DFT results

With a collision-limit estimate on ωB97M(2)//PBE0-D3(BJ), we obtain for the gas-phase reaction InBr3(NH3) → InBr3 + NH3 (remark: not checked against measurements) a log10(k∞,max/s⁻¹) at 200 °C of 4.5, a log10(k∞,max/s⁻¹) at 300 °C of 6.7 and a log10(k∞,max/s⁻¹) at 400 °C of 8.2.